DFT results

When Ag2ZnGeTe4 (I-4) is calculated with r2SCAN, the mass density is 5.87 g/cm³, the energy relative to competing phases is -11 meV/atom and the atomization energy per atom is 2.74 eV atom⁻¹.

We ran r2SCAN on C12TeF10 (P2_1) and found that its mass density is 2.36 g/cm³, its energy relative to competing phases is 409 meV/atom and its atomization energy per atom is 5.18 eV atom⁻¹.

When CaAs2O6 (P-31m) is calculated with r2SCAN, the mass density is 4.59 g/cm³, the energy relative to competing phases is -73 meV/atom and the atomization energy per atom is 4.70 eV atom⁻¹.

We ran r2SCAN on SrSc2O4 (Cmcm) and found that its mass density is 4.56 g/cm³, its energy relative to competing phases is 32 meV/atom and its atomization energy per atom is 6.63 eV atom⁻¹. As measured, SrSc2O4 (Pnma) has a density of 4.59 g/cm³.

We ran r2SCAN+U on Ni6MnO8 (Cmmm) and found that its mass density is 6.14 g/cm³ and its energy relative to competing phases is 34 meV/atom.

We ran r2SCAN on In3GeO6 (Cmc2_1) and found that its mass density is 6.58 g/cm³, its energy relative to competing phases is 131 meV/atom, its atomization energy per atom is 4.48 eV atom⁻¹ and its total DOS at the Fermi energy is 0.10 per eV per atom.

We ran r2SCAN on Ti2TaSi2 (P4/mbm) and found that its mass density is 7.27 g/cm³, its energy relative to competing phases is -6 meV/atom, its atomization energy per atom is 6.12 eV atom⁻¹ and its total DOS at the Fermi energy is 0.41 per eV per atom.

When Ba3Cd2As4 (C2/m) is calculated with r2SCAN, the mass density is 5.76 g/cm³, the energy relative to competing phases is -4 meV/atom, the atomization energy per atom is 3.24 eV atom⁻¹ and the total DOS at the Fermi energy is 0.08 per eV per atom.